DFT results

formula & space group & case & method & result \\
\hline
In$_{3}$AlP$_{4}$ & P-43m & In-site vacancy & HSE06 hybrid DFT & (-2/+1) defect level above the top of the valence band 1.26 eV; (-2/+1) defect level below the bottom of the conduction band 0.75 eV; (-3/-2) defect level above the top of the valence band 1.28 eV; (-3/-2) defect level below the bottom of the conduction band 0.73 eV \\
Ti$_{6}$Mn$_{5}$Co & Immm & - & r2SCAN meta-GGA & average spin moment per Co atom including induced moments 0.86 μB \\
FeRhIrPt & Pmmm & - & r2SCAN meta-GGA & principal component of the electric field gradient at the iridium site -5.83 ×10²¹ V/m²; EFG asymmetry (Ir) 0.59 \\
GaIrS & Pmn2$_{1}$ & - & r2SCAN meta-GGA & principal component of the electric field gradient at the iridium site 31.1 ×10²¹ V/m²; EFG asymmetry (Ir) 0.59 \\